Compound; Symmetry; Case; Functional; Frequency below which heat is carried (50%) [cm-1]; Frequency below which heat is carried (90%) [cm-1]
6H-BaO3Ru; -; at a temperature of 300 K; r2SCAN; 58; 197
CrSbTe; P2_13; at a temperature of 300 K; r2SCAN; 55; 84
O6PtTeZn; P4_2nm; at a temperature of 600 K; r2SCAN; 80; 192
AlBCaO4; Ccc2; at a temperature of 600 K; r2SCAN; 66; 537
CaSn2O5; P-1; at 300 K; r2SCAN; 58; 246
La5O12Y3; I2_12_12_1; at a temperature of 300 K; r2SCAN; 42; 97
PtS2; R-3m; at a temperature of 300 K; r2SCAN+rVV10; 91; 138
Na2CaP2O7; P-1; at 300 K; r2SCAN; 62; 256